Simulation summary

- NaCuGe2Te3 in P63mc: HSEsol net magnetic moment μ 0.0 Bohr magnetons per atom
- VIrGe in F-43m: hybrid DFT (HSE06) net magnetic moment μ 0.0 Bohr magnetons per atom
- K2SnSb2 in Ibam: r2SCAN+rVV10 net magnetic moment μ 0.0 Bohr magnetons per atom
- ordered Mg0.3Zn0.7 in P63/mmc: DFT (r2SCAN) net magnetic moment μ 0.0 Bohr magnetons per atom
- ZnMo3Se4 in P1: r2SCANh net magnetic moment μ 0.0 Bohr magnetons per atom
- Nb8W6O7 in P4/mmm: DFT (r2SCAN) net magnetic moment μ 0.0 Bohr magnetons per atom
- Ca2Mg2(CN2)N2 in Pnma: hybrid DFT (HSE06) net magnetic moment μ 0.0 Bohr magnetons per atom
- MgBeSi2As4 in I-4: DFT (r2SCAN) net magnetic moment μ 0.0 Bohr magnetons per atom
- NdRhGe3 in I4mm: DFT (r2SCAN) (remark: 4f moments left out) net magnetic moment μ 0.0 Bohr magnetons per atom
- RaIn4Se7 in Pmn21: DFT (r2SCAN) net magnetic moment μ 0.0 Bohr magnetons per atom
- Ta2Zn3Al14Ge in P4/nmm: DFT (r2SCAN) net magnetic moment μ 0.0 Bohr magnetons per atom
- Cs2TlCu3O3 in I-4: r2SCAN+U net magnetic moment μ 0.0 Bohr magnetons per atom
- Nd2Cd6S9 in P-31m: DFT (r2SCAN) (remark: 4f moments left out) net magnetic moment μ 0.0 Bohr magnetons per atom
- FeNi2BeB2 in Fmm2: DFT (r2SCAN) net magnetic moment μ 0.0 Bohr magnetons per atom
- ScRh2In in Fm-3m: DFT (r2SCAN) net magnetic moment μ 0.0 Bohr magnetons per atom
- ordered Rb0.75Na2.25Bi in Pm-3m: r2SCAN+rVV10 net magnetic moment μ 0.0 Bohr magnetons per atom